DFT results

trigonal NbMoSe3Te (P3m1), -1% biaxial strain in the (0001) plane by rVV10 -> lowest zone-center optical phonon frequency (negative if imaginary) 21.75 cm^-1
trigonal In2ZrF6 (P-3m1), -1.2% biaxial strain in the (0001) plane by r2SCANh -> theoretical direct band gap 4.481 eV
orthorhombic InGaAl3As5 (Imm2) by B1WC -> theoretical electronic band gap 1.8 eV
rhombohedral Ti3MoC4 (R-3m) by DFT-PBEsol -> D(E) averaged from about 0.2 eV below to about 0.2 eV above EF 0.291 states/eV per atom, Hill-averaged shear modulus GH 206.9 GPa, Young's modulus (Voigt–Reuss–Hill average) 502.1 GPa, elastic stiffness coefficient c11 566.7 GPa, elastic stiffness coefficient c12 141.7 GPa, elastic stiffness coefficient c13 169.6 GPa
rhombohedral Ba2TeI2 (R-3m) by DFT (LDA) -> electron effective mass 0.67 m0
InAlWO6 (P-31c) by MACE-MPA-0 (machine-learned potential) -> mean atomic volume 11 Å^3/atom
orthorhombic Hf6Nb2CrIn3 (Cmmm) by r2SCAN+rVV10 -> mean atomic volume 20 Å^3/atom
monoclinic Mg2C3 (C2/m), +1.5% biaxial strain in the (100) plane by DFT-HSE06 -> longest C bond length in the first coordination shell 1.320 angstrom, strain perpendicular to the (100) plane -1.472 %
InGaAl2N4 (P-42m) by DFT-PBEsol -> a-axis length 4.562 angstrom, c 4.546 angstrom, density 5.170 g cm⁻³, average distance from each atom to its closest neighbor 1.945 angstrom
tetragonal BaCu2O2 (I4_1/amd), +4.5% shear strain between [100] and [001] by DFT-r2SCAN -> lowest zone-center optical phonon frequency (negative if imaginary) 49.73 cm^-1
cubic TiIrZnAl (F-43m) by AK13 -> hole effective mass (harmonic mean over directions) 0.667 m0
NbPtAg4 (F-43m) by PET-OMat-S (machine-learned potential) (remark: without LO-TO splitting) -> maximum zone-center phonon frequency (no LO-TO splitting) 316 cm^-1